First-principles data

## Heusler AlTiNi2
DFT-PBEsol results
thermal pressure coefficient at 300 K (PBEsol): 5.88 MPa/K

## gamma-TiAl [P4/mmm]
DFT-PBEsol results
thermal pressure coefficient at 300 K (PBEsol): 3.36 MPa/K